DFT (r2SCAN) run on (111)-oriented Pr₁₂MgNi₆ surface in Im3̄, ISPIN = 1 finished: work function = 3.01 eV
perturbation theory (r2SCAN) run on KBaPSe₄ in Pnma finished: electronic permittivity, as AMSET was given it = 4.5
r2SCAN+D4 run on Hf₃Te₂ in I4/mmm finished: volume = 25.2 Å³/atom
r2SCAN+rVV10 run on (102)-oriented ZnBeTe₂ surface in I4̄2d finished: surface energy = 0.50 J/m2
DFT (r2SCAN) run on ZrRh₆Zn in P4/mmm finished: density = 11.10 g/cm³, energy above competing phases = 46 meV/atom, cohesive energy = 5.41 eV/atom, states at Fermi level = 0.77 per eV per atom
r2SCAN, Reuss's bound at 300 K run on CrGeO₄ in I4₁md finished: Reuss bulk modulus at 300 K by r2SCAN = 244.4 GPa
Boltzmann equation in r2SCAN+U run on Mg₂VO₃ in P3̄m1 finished: share of the lattice thermal conductivity that is tunnelling between modes at 300 K by the Boltzmann equation in r2SCAN+U = 0.73 %, mean width of the phonons, as a share of their frequency, at 300 K by the Boltzmann equation in r2SCAN+U = 0.58 %
DFT (r2SCAN) run on Ruddlesden-Popper barium orthoplumbate in I4/mmm finished: formation energy = -2.22 eV/atom
G0W0@r2SCAN run on (C₅H₆N₅)₂Cl₂·H₂O in P2/c finished: theoretical least direct gap by G0W0, before the exciton = 5.97 eV
Boltzmann equation in r2SCAN run on RuSi₂ in Cmce finished: share of the lattice thermal conductivity that is tunnelling between modes at 300 K by the Boltzmann equation in r2SCAN = 2.00 %, ratio of the best direction's lattice thermal conductivity to the worst's at 300 K by the Boltzmann equation in r2SCAN = 1.14, lattice thermal conductivity in its worst direction at 300 K by the Boltzmann equation in r2SCAN = 18.79 W/(m K), mean width of the phonons, as a share of their frequency, in r2SCAN at 300 K = 0.4 %, mean lattice thermal conductivity at 300 K by the Boltzmann equation in r2SCAN = 19.93 W/(m K)
DFT (r2SCAN) run on MoGeAs in C2/m finished: density = 7.98 g/cm³, energy above competing phases = 34 meV/atom, cohesive energy = 4.31 eV/atom, states at Fermi level = 0.25 per eV per atom
BSE on r2SCAN run on cubic cadmium fluoride finished: linear dichroism of the F K edge = 0.00 Mb, depth of the F K edge's first peak under the conduction band by the Bethe-Salpeter equation = -1.4 eV
r2SCAN+U run on Li5Ni5Sn2O12 in C2 finished: largest longitudinal piezoelectric strain coefficient = 1.7 pC/N, largest longitudinal piezoelectric stress coefficient = 0.36 C/m², largest transverse coefficient e31,f of a clamped film = 0.31 C/m², hydrostatic piezoelectric coefficient = 1.0 pC/N, least principal strain coefficient in a field along the polar axis = -0.98 pC/N, largest piezoelectric shear coefficient = 2.6 pC/N
DFT-PBEsol run on (112)-oriented SmCuSb₂ surface in P4/nmm finished: work function = 4.20 eV
HSE06+D3 run on SnS in Pnma finished: theoretical least direct gap = 1.21 eV, density = 5.43 g/cm³, energy above competing phases = -101 meV/atom; vs expt.: smallest direct gap 1.3 eV (orthorhombic, bulk), density 5.197 g/cm³ (herzenbergite, calculated from X-ray cell)
a fit to the RPA's screening (on r2SCAN's bands) run on BiInSe in Pnma finished: inverse range of the screening = 1.16 Å⁻¹